First-principles data

When an Y atom occupying a C lattice site (Y_C) in 4H-silicon carbide in P63mc, no. 186 (4H polytype, quasi-cubic (k) C site, charge +2, 1 unpaired electron, Y relaxed off the site, no free-carrier scattering, 1e20 defects/cm³, 300 K, relaxation-time approximation) is calculated with r²SCAN + T-matrix and Boltzmann transport (remark: this method missed its lab check on dopants that give free carriers; the defect's scattering is probably a little low; leaves out scattering by the defect's spin or reorientation), the phonon frequency f_50 at 50% of the accumulated κph is 2.1 THz and the phonon mean free path ℓ at which the normalised accumulated κ is 50% is 2300 nm.